Calculated properties

Calculations on the reaction of the HF₂⁻ anion with Al(OH)F(H₂O)–NHAl(OH)₂(H₂O) (model compound for AlN) that cleaves the Al–N linkage in water (with 3 extra explicit water molecules and 1 M etchant, route where the new group first attaches to the metal) with LC-ωPBE-D3(BJ)/SMD//B3LYP-D4 (remark: this method missed its lab check; the change with temperature is unreliable; rough, as its top isn't a saddle; the metal has fewer neighbors than in many solids, so may react far more easily than its film; the metal may hold too few waters; ωB97M-V's barriers on metals are below measured ones; forms with a further bridge, which can be much lower, were left out) yield a log10 of the Eyring rate constant per bond (s⁻¹) at 80 °C and 1 M etchant of 6.3. With rev-vdW-DF2, we obtain for the band of the symmetric C-H stretch of CH3 bonded to N (the higher in wavenumber of 2 such; 2 modes per cell) at the reacting site after the step SiMe2(NMe2)2 → SiMe2(NMe2)* + NMe2* on bare m-HfO₂(1̄11) (1.3 nm² supercell) (remark: such values missed their lab check in r2SCAN+rVV10; the product may have lower forms) an intensity-weighted mean harmonic frequency of 2906 cm^-1. With HSE06+D3(BJ)//r²SCAN+rVV10, we obtain for a 4-atom Fe cluster on monolayer 1T-PtSe2 (unreacted with the surface) (remark: the same calculation in r2SCAN+rVV10 missed its lab check; rests on an intact structure that is metastable against reacting with the surface; the flat form isn't level) an energy of the heaped or upright form relative to the flat-lying form of 0.18 eV. Calculations on a short-circuited VN(111)/HfO₂(001)/VN(111) capacitor with a polar Pca2_1 film and V-terminated electrodes (8 cation monolayers, rocksalt VN epitaxially strained to the ferroelectric, atomically sharp interfaces, monodomain, P referenced to the Fm-3m fluorite phase) with r²SCAN+rVV10 (remark: not checked against measurements) yield a through-thickness electric field in the film (positive along P, negative against it) of 2.9 MV/cm. Calculations on a Ga atom (bonded to 4 O; 2.67 Å from the defect) at interstitial H (charge +1; as a hydroxyl; nearest metals Ga at 2.5 Å, Zn at 2.6 Å, Ga at 2.7 Å, In at 2.7 Å and In at 2.8 Å) in amorphous In-Ga-Zn oxide (In:Ga:Zn = 1:1:2) with HSE06 on r²SCAN geometries (remark: such values missed their lab check; a learned potential made the glass; includes a lasting rearrangement of the glass) yield a C_Q(⁷¹Ga) of 16.9 MHz. With binary-encounter-Bethe (BEB) theory on G0W0 levels//ωB97X-D3(BJ), we obtain for gaseous Sn(Me-amd)2 (name: bis(N,N'-dimethylacetamidinato)tin) (remark: not checked against measurements) an electron ionization (EI) cross-section peak energy of 70 eV. Calculations on Al substituting for Ti at the (131) twin boundary in C54 TiSi2 (2.74 solute atoms per nm², with a the shortest axis and c the longest) with r²SCAN + Landauer transport (remark: this method missed its lab check on pure metals' clean boundaries; may not be converged) yield a solute-induced increase in specific grain boundary resistance of 0.090 fΩ m², a RA product of 2.03 fΩ m², a mean reflection coefficient for electrons of 55.9 % and a conductance per area from the Landauer formula of 0.2751 ×10¹⁵ S/m². Calculations on W on Hf's site next to interstitial H in HfZrO4 [Pc] (net spin 2 μB at charge +1 and 1 μB at charge 0, in a metastable form at charge +1) with DD-r²SCAN (remark: a lower electronic state was found; one vibration describes it poorly; from an extrapolated curve; such barriers missed their lab check, and real ones can be far lower) yield an electron capture barrier Eb (classical, CCD, initial charge state q = +1) of 0.00 eV and an electron capture barrier from Marcus theory (initial charge state +1) of 0.03 eV. Calculations on an O atom (bonded to 1 In, 1 Ga and 2 Zn; 3.99 Å from the defect) at an O vacancy (charge +2; the missing O was bonded to 1 In, 1 Ga and 1 Zn; nearest metals Zn at 1.9 Å, In at 2.2 Å, Zn at 2.5 Å, Ga at 3.1 Å and Zn at 3.4 Å) in amorphous InGaZnO₄ generated with a cooling rate of 270 K/ps with r2SCAN (remark: such values missed their lab check; a learned potential made the glass; includes a lasting rearrangement of the glass) yield an electric quadrupole coupling constant C_Q of the O-17 nucleus of 3.41 MHz and an asymmetry parameter of the nuclear quadrupole interaction of 0.44. Calculations on copper at the silicon position in silicon carbodiimide nitride [Aea2] with DD-RSH-CAM yield a closest copper–nitrogen distance, charge state +3 of 1.89 Å, a Δr(Cu) from the lattice site, q = +3 of 1.04 Å, a closest copper–nitrogen distance, charge state +2 of 1.91 Å, a Δr(Cu) from the lattice site, q = +2 of 1.59 Å, a closest copper–nitrogen distance, charge state +1 of 1.90 Å and a Δr(Cu) from the lattice site, q = +1 of 1.48 Å. With LAK on r²SCAN geometries, we obtain for an O atom (bonded to 1 In, 1 Ga and 1 Zn at 1.87 to 2.13 Å) in In-Ga-Zn oxide (amorphous, 3:1:1 metal atomic ratio) (quenched structure 7, no defects) (remark: such values missed their lab check; a learned potential made the glass) an electric quadrupole coupling constant C_Q of the O-17 nucleus of 3.96 MHz. With transition-state theory on HSE06-D3(BJ)//r²SCAN+rVV10, we obtain for the etch step (*Ge)(*GeH)2GeCl + HF(g) → (*Ge)(*GeH)GeClF + *GeH2 (HF breaking the Ge-Ge chain bond) on Ge(110) with a single hydrogen atom chemisorbed on each first-layer germanium atom (1.36 nm² supercell) (remark: r2SCAN+rVV10 missed its lab check on barriers) a log10 of the reaction rate per free site in s⁻¹ from the gas phase at 1 Torr and 25 °C of -34.3, a log10 of the reaction rate per free site in s⁻¹ from the gas phase at 1 Torr and 250 °C of -18.3, a log10 of the reaction rate per free site in s⁻¹ from the gas phase at 1 Torr and 600 °C of -9.6, a log10 of the rate constant in s⁻¹ for reaction from the adsorbed state at 25 °C of -29.2 and a log10 of the rate constant in s⁻¹ for reaction from the adsorbed state at 250 °C of -11.4. With r2SCAN, we obtain for Ru substituting for Ti at the coincidence interface of C54 TiSi₂(001) with Si-terminated 3C-SiC(111) (a single solute atom per 0.59 nm², 3:7 in-plane cell ratio, misoriented by 10.7°, SiC strained 1.6%/1%, shortest axis taken as a and longest as c) (remark: this method missed its lab check; an idealized interface, with no sites tried inside the SiC) a Rice-Wang change in work of separation per solute atom, solute on the TiSi₂ fracture surface (negative if embrittling) of 0.40 eV and an areal change in work of separation caused by the solute (negative if embrittling), solute on the TiSi₂ fracture surface of 0.11 J m⁻². With HSE06 ΔSCF on r²SCAN geometries, we obtain for bismuth at the titanium position in anatase titanium dioxide [I4₁/amd] (charge -1, atom: O with 2 Ti at 1.91 to 1.95 Å and 1 Bi at 2.30 Å, 2.3 Å from the defect) (remark: such values missed their lab check) an O 1s XPS chemical shift relative to the defect-free host of -0.50 eV. With r²SCAN with HSE06 band edges, we obtain for manganese at the indium position in ordered In₀.₅Al₀.₅P [P4̄m2] (atoms exchanged with reservoirs of the pure elements) (remark: not checked against measurements) a defect formation energy at mid-gap of 0.14 eV and a defect charge state q (EF at midgap) of -1 e. Calculations on wurtzite AlN with B on 4.17% of the cation sites and Gd on 4.17% of the cation sites (stress-free, one quasi-random Al44B2Gd2N48 cell, uniform polarization reversal through the layered hexagonal structure) with PBEsol yield a Ps along c (ΔP/2) of 133.2 μC/cm2. With r²SCAN-D4/SMD//B3LYP-D4, we obtain for the aqueous cleavage of the Si-O bond of Si(GeH3)3-OH (a cluster model of SiGe) by F⁻ (3 further explicit waters, etchant at 1 mol/L, associative path) (remark: this method missed its lab check) a relative Gibbs energy of the pre-reactive complex (25 °C, separated reactants as zero) of 12.3 kJ mol⁻¹, a Gibbs free energy of the first transition state (Si-F bond formation) relative to the separated reactants at 25 °C of 43.0 kJ mol⁻¹, a ΔG(INT) vs. separated reactants (adduct, 25 °C) of 29.0 kJ mol⁻¹, a G_rel of the second TS (Si–O bond rupture with 2 H transfers, 25 °C, isolated reactants = 0) of 78.5 kJ mol⁻¹ and a Gibbs free energy of the product complex relative to the separated reactants at 25 °C of 77.0 kJ mol⁻¹. With r²SCAN molecular dynamics, we obtain for the recoil ejection of Br from the surface of β-Si3N4(0001) with 6.0 NH2 and 6.0 NH per nm², then modified (NH2 replaced by Br: 0.7 per nm²) (T = 0 K, cell area A = 1.50 nm², outward recoil ⊥ surface, Br bound to 1 surface Si, height −0.28 Å relative to the topmost atom) (remark: not checked against measurements; it probably comes clear as an ion, and the cost of making it neutral is counted; from the kinematics of one elastic head-on hit from behind, so not a sputtering threshold) a lowest helium ion kinetic energy that can impart the threshold recoil of 32.0 eV, a lowest neon ion kinetic energy that can impart the threshold recoil of 9.02 eV, a lowest argon ion kinetic energy that can impart the threshold recoil of 6.54 eV, a lowest krypton ion kinetic energy that can impart the threshold recoil of 5.81 eV, a lowest xenon ion kinetic energy that can impart the threshold recoil of 6.18 eV and an electron energy Ee required to produce the threshold recoil in a head-on elastic collision of 180 keV. Calculations on NiCp2 adsorbed on bare Mo(110) (molecular adsorption, coverage 0.89 nm⁻²) with r²SCAN+rVV10 (remark: partly dissociated, with a bond stretched by over 18%; at best metastable, as a reacted form is lower in r2SCAN+rVV10) yield a slab deformation energy of 0.55 eV, an E_def(adsorbate) of 6.80 eV and a ΔE_int of the deformed adsorbate and slab of -12.51 eV. Calculations on a pair made of nitrogen at the oxygen position and zirconium at the aluminum position in alpha-alumina (charge 0, atom: Zr with 1 N at 1.91 Å and 5 O at 2.01 to 2.24 Å, part of the defect) with PBEsol ΔSCF on r²SCAN geometries (remark: such values missed their lab check, which had only other elements) yield a ΔEB(Zr 3d) relative to Zr_Al (q = +1) of -1.51 eV. Calculations on a bilayer of GaSe-type GaInTe2 (Te-In-Ga-Te from the bottom) on GaSe-type GaInTe2 (Te-Ga-In-Te from the bottom) sliding from AbbA BaaB to AbbA CbbC stacking (stacking sequence read from the bottom up, capital letters denote anions) with LDA (remark: not checked against measurements; the LDA lacks long-range dispersion) yield an interlayer binding energy (in AbbA BaaB stacking) of 10.57 meV/Å². With r²SCAN+rVV10, we obtain for the reaction P-O + HCl → P-Cl + H-O of one molecule with one P-O bond in borophosphosilicate glass with three B and two P to 14 Si (modelled as Si28B6P4O75) (at one 1.57 Å bond picked as typical, with the attacked P bonded to 4 O, and the leaving O to 1 P and 1 Si at an angle of 123° to the bond, in the product) (remark: the glass is a bond-switching model) a r(P_attacked–O_leaving) of 2.72 Å, an internuclear distance r between the attacked phosphorus and the chlorine of the attacking molecule of 2.00 Å, a distance d(Cl–H) between the molecule's Cl and the H being transferred of 3.05 Å and a distance between the leaving O and the transferred H of 0.97 Å. Calculations on a pair made of hafnium at the lanthanum position and an oxygen vacancy in hexagonal lanthanum oxide [P3̄m1] (charge 0, spin 1/2, on the O site with 4 La at a mean 2.39 Å, about Cs symmetry, nucleus: La with 7 O at 2.36 to 2.70 Å, 3.76 Å from the atom with the most spin) with HSE06 (remark: hardly checked against measurements for such a metal; this charge is never the stable one; the orbital term is left out, and may be large; the isotropic part lacks core polarization) yield an isotropic part of the ¹³⁹La hyperfine tensor of 14.1 MHz and an anisotropic HF constant b of ¹³⁹La (defined by A∥ = a + 2b) of 1.86 MHz. With RPBE//rev-vdW-DF2, we obtain for surface decomposition of CH₃CH₂CH₂* to CH₃CHCH₂* + H* on the Al termination of Ni₂Al₃(101̄1) an ETS − EIS, with the adsorbed reactant as initial state of 1.15 eV.